Calculated properties

Q: What does r2SCAN+rVV10 give for orthorhombic Cl1 O3 Se1 Sm1 (Pnma)?
A: The average volume per atom is 19.0 Å^3/atom.